Calculated properties

cubic Cu (Fm$\bar{3}$m), I trapped at a vacancy, equilibrated vacancies, P_HI = P_H$_{2}$ = 1 bar, provided no compound phase forms
functional: RPBE on rescaled r2SCAN geometries
remark: not checked against measurements
log10 of the solubility in I atoms per host atom (100 °C): -44.6
log10 of the solubility in I atoms per host atom (400 °C): -27.0
log10 of the solubility in I atoms per host atom (800 °C): -18.7